Calculated properties

According to DFT-PBEsol, the Fe-Co-Ni compound Fe2Co3Ni3 (space group P4mm) (+4.5% biaxial strain in the (110) plane) has a lattice constant a of 3.521 Å, a lattice constant c of 7.268 Å, a density of 8.583 g/cm³, a mean distance to the nearest neighbour of 2.401 Å, a shortest distance from Ni to its first shell of neighbours of 2.401 Å and a longest distance from Ni to its first shell of neighbours of 2.575 Å. According to DFT-PBEsol, KBiTi2O6 (space group P4/mmm) has a computed band gap of 1.9 eV. As measured, K0.5Bi0.5TiO3 (alloy, P4mm) has an optical gap of 3.01 eV (ceramic, direct, (αhν)^2 plot, UV-visible Tauc plot). At the PET-OMat-S+D3(BJ) (machine-learned potential) level, ordered Ga0.5Al0.5Sb (space group P3m1) (+1.5% uniaxial strain along [1-100]) shows a lowest optical phonon at the zone centre (negative if imaginary) of 41.58 cm⁻¹. According to SevenNet-l3i5 (machine-learned potential), Nb2TaGeO8 (space group Pmm2) (remark: doubtful: it relaxed to a cell whose proportions differ from the given one's by over 8%) has a volume of 11 Å³ per atom.